{"formula": "CaMgS₂", "sg": "P4/mmm, #123", "xc": "LDA", "hole mass (harmonic mean over directions) [m_e]": 0.431, "shear modulus (Hill average) [GPa]": 48.59, "Young's modulus (Hill average) [GPa]": 119.5, "elastic constant C11 [GPa]": 136.3, "elastic constant C12 [GPa]": 53.12}